DFT results

## SrNbF$_{6}$ (C2)
HSE06 results
calculated lowest direct bandgap: 2.47 eV

## CaAgP (P-62m)
HSE06 results
calculated lowest direct bandgap: 0.15 eV
calculated fundamental gap including spin–orbit effects: 0.15 eV
calculated min. direct gap (incl. SOC): 0.15 eV

## Bi2OSe2 (Cmc21)
HSE06 results
calculated lowest direct bandgap: 1.69 eV
calculated fundamental gap including spin–orbit effects: 0.79 eV
calculated min. direct gap (incl. SOC): 1.09 eV

## Cs2NiU3O12 (R-3m)
HSE06 results
calculated lowest direct bandgap: 2.38 eV
calculated fundamental gap including spin–orbit effects: 2.04 eV
calculated min. direct gap (incl. SOC): 2.19 eV